DFT results

| formula | symmetry | theory | result |
|---|---|---|---|
| WTbBaNaO6 | No. 216 | DFT (r2SCAN) | ΔE_f -2.93 eV atom⁻¹ |
| lanthanum magnesium hexaluminate | No. 186 | DFT (r2SCAN) | electron DOS effective mass 30 m_e; effective density of states in the conduction band at 300 K 4e+21 cm⁻³; splitting between the lowest and second-lowest conduction bands 0.00 eV; hole mass 2.0 m_e; density-of-states mass m_d* for holes 3.6 m_e; valence band effective density of states N_v at 300 K 1.7e+20 cm⁻³ |